{"compound": "bare Mo(110)", "system": "bis(tert-butylimido)bis(dimethylamido)molybdenum adsorbed on a full inhibitor layer of bis(dimethylamino)dimethylsilane (bound by SiMe2(NMe2)2 → SiC6H17N2* + ½ H2; 2.0 per nm²), less one molecule per cell,, 1.54 nm² cell", "method": "transition-state theory on optB88-vdW//r2SCAN+rVV10", "remark": "not checked against measurements; the inhibitors move aside, over an unknown barrier; with estimated vibrations", "Arrhenius activation energy of molecular desorption (250 °C) [eV]": 1.57, "log10 of the rate constant of molecular desorption in s⁻¹ (150 °C)": 4.5, "log10 of the rate constant of molecular desorption in s⁻¹ (250 °C)": 8.1, "log10 of the rate constant of molecular desorption in s⁻¹ (350 °C)": 10.6}
{"compound": "a-Al₂O₃ with an OH site density of 7.2 sites/nm²", "system": "bis(tert-butylimido)bis(dimethylamido)molybdenum adsorbed on a full inhibitor layer of butylphosphonic acid (bound by BuPO3H2 + OH* → PC4H10O3* + H2O; 5.4 per nm²), less one molecule per cell,, surface cell area 1.11 nm²", "method": "transition-state theory on ωB97M-V//r2SCAN+rVV10", "remark": "not checked against measurements; crowded by its periodic images; one patch of a glass that a learned potential made; the reference layer relaxed to a lower form; the slab has a lower form; with estimated vibrations", "Arrhenius activation energy of molecular desorption (250 °C) [eV]": 0.96, "log10 of the rate constant of molecular desorption in s⁻¹ (150 °C)": 8.2, "log10 of the rate constant of molecular desorption in s⁻¹ (250 °C)": 10.5, "log10 of the rate constant of molecular desorption in s⁻¹ (350 °C)": 11.9}
{"compound": "bare Ru(0001) slab", "system": "RuO4 adsorbed on a full inhibitor layer of isopropanol (bound by iPrOH → C3H7O* + ½ H2; 3.8 per nm²), surface cell area 1.57 nm²", "method": "transition-state theory on rev-vdW-DF2//r2SCAN+rVV10", "remark": "not checked against measurements; the inhibitors move aside, over an unknown barrier; with estimated vibrations", "Arrhenius activation energy of molecular desorption (250 °C) [eV]": 3.99, "log10 of the rate constant of molecular desorption in s⁻¹ (150 °C)": -30.3, "log10 of the rate constant of molecular desorption in s⁻¹ (250 °C)": -21.2, "log10 of the rate constant of molecular desorption in s⁻¹ (350 °C)": -15.1}
{"compound": "clean (100) surface of TiN", "system": "MoOF4 adsorbed on a full inhibitor layer of butanethiol (bound by BuSH → C4H9S* + ½ H2; 5.6 per nm²), surface cell area 1.78 nm²", "method": "transition-state theory on r2SCAN+rVV10", "remark": "not checked against measurements; its electronic state is in doubt; the adsorbed precursor is ionized, so this holds only at about one per cell; the reference layer relaxed to a lower form; with estimated vibrations", "Arrhenius activation energy of molecular desorption (400 °C) [eV]": 0.57, "log10 of the prefactor of molecular desorption in s⁻¹ (400 °C)": 15.9, "log10 of the rate constant of molecular desorption in s⁻¹ (250 °C)": 10.4, "log10 of the rate constant of molecular desorption in s⁻¹ (400 °C)": 11.6, "log10 of the rate constant of molecular desorption in s⁻¹ (550 °C)": 12.4}